Computed values

Compound & Case & Method & Closest C(ads)–Ru(surf) contact [Å] & Closest H(ads)–Ru(surf) contact [Å] & Closest O(ads)–Ru(surf) contact [Å] & d_max(C-H) within the adsorbate [Å] & C–O bond distance in the adsorbate [Å] & O–H bond distance in the adsorbate [Å] \\
\hline
CH2OH adsorbed on Ru(0001) precovered with 1.9 chd per nm² & 1.59 nm² cell, chd: 1,3-cyclohexadiene & rev-vdW-DF2 & 2.14 & 2.00 & 2.31 & 1.15 & 1.48 & 0.99 \\